DFT results

bare Ru(0001) vs. a-InGaZnO4 (6.9 OH/nm²), initial uptake of bis(ethylcyclopentadienyl)ruthenium with no inhibitor, at 10 Pa precursor / transition-state theory on optB88-vdW//r2SCAN+rVV10 (no better than guessing on published processes) (remark: r2SCAN+rVV10 missed its lab check on sticking probabilities; first steps on ideal surfaces, not a film's selectivity; one patch of a glass that a learned potential made; the slab has a lower form; this approach missed its lab check on selectivity; uptake on Ru(0001) may be too high) / log10 of the uptake rate on Ru(0001) over that on InGaZnO4 (250 °C) 13.1 / log10 of the uptake rate on Ru(0001) over that on InGaZnO4 (350 °C) 10.9